DFT results

[PBEsol on HSE06 geometries] diamond cubic silicon [Fd-3m], Cl_Si defect, charge +2, spin 1/2, about C2v symmetry, nucleus: Si with 4 Si at 2.35 to 2.36 Å, 5.68 Å from the atom with the most spin, mean of 4 alike (remark: another electronic state than HSE06's; the isotropic part lacks core polarization): A_iso(²⁹Si) = -2.18 MHz, ²⁹Si anisotropic hyperfine parameter b (with A∥ = a + 2b) = -0.86 MHz
[PBEsol on HSE06 geometries] α-quartz silica [P3_221], O_i–O_i center, charge +1, spin 1/2, about C2 symmetry, nucleus: Si with 4 O at 1.59 to 1.64 Å, 2.82 Å from the atom with the most spin, mean of 2 alike (remark: the isotropic part lacks core polarization): A_iso(²⁹Si) = -1.11 MHz, ²⁹Si anisotropic hyperfine parameter b (with A∥ = a + 2b) = -0.59 MHz
[DFT-HSE06] 4H-SiC [P63mc], As on Si's site next to a vacancy of C, 4H polytype, charge +2, spin 1/2, on the hexagonal site of C and the hexagonal site of Si, about C3v symmetry, nucleus: Si with 4 C at 1.87 to 1.93 Å, 5.33 Å from the atom with the most spin, mean of 6 alike (remark: the isotropic part lacks core polarization): A_iso(²⁹Si) = -3.61 MHz, ²⁹Si anisotropic hyperfine parameter b (with A∥ = a + 2b) = -0.24 MHz
[r2SCAN on HSE06 geometries] beta-silicon nitride, N_i defect, charge 0, spin 1/2, about Cs symmetry, nucleus: Si with 4 N at 1.70 to 1.71 Å, 2.81 Å from the atom with the most spin (remark: the isotropic part lacks core polarization): A_iso(²⁹Si) = 19.7 MHz, ²⁹Si anisotropic hyperfine parameter b (with A∥ = a + 2b) = 0.27 MHz